Calculated properties

Nb2 Rh3 Ta1 (P4/mmm, #123); DFT (PBEsol); volume: 15 Å³/atom
GaAl2N3 (P63mc), +1% biaxial strain in the (0001) plane; DFT (PBEsol); energy relative to the unstrained cell: 2.865 meV/atom; mean in-plane stress, positive in tension: 4.323 GPa
Sc2NiAg (P4/mmm); HSE06 hybrid DFT; computed band gap: 0.0 eV
Au3AgZn2 (P4/mmm); DFT-LDA; formation energy: -0.2 eV/atom
Cd1 Sb2 Sr2 (Cmc2_1, #36); r2SCAN meta-GGA (remark: without LO-TO splitting); highest zone-center phonon frequency: 153 cm-1
Ba1 Ga3 Sn1 (I4mm, #107); PET-OMAD-S (machine-learned potential); volume: 24 Å³/atom
Ca2 Co4 Ge4 Lu1 Y1 (C2/m, #12); N12; formation energy: -0.5 eV/atom
C6 Pb1 Si5 (C222, #21); r2SCAN meta-GGA (remark: without LO-TO splitting); highest zone-center phonon frequency: 837 cm-1